Calculated properties

When the band of the rock of CH3 bonded to N (mixed with the rock of CH3 bonded to C; rock of CH2 bonded to C and N; the higher in wavenumber of 2 such; 3 modes per cell) at the reacting site after the step Hf(NEtMe)4 → Hf(NEtMe)3* + NEtMe* on clean Si(100)-p(2×2) with buckled dimers (slab model with a cell area of 1.2 nm²) is calculated with r²SCAN+rVV10 (remark: the product may have lower forms), the lowest harmonic normal-mode frequency within the band is 1204 cm-1, the ω_harm (highest mode of the band) is 1237 cm-1, the harmonic wavenumber for polarization perpendicular to the surface is 1234 cm-1 and the harmonic wavenumber ν̃ probed by an in-plane electric field is 1220 cm-1.